DFT results

Formula	Symmetry	System	Theory	Surface energy [J/m2]
15R-SZn	R3m, no. 160	(11-20) surface plane, 3.8 Å film	PET-OMAD-S+D3(BJ) (machine-learned potential)	0.67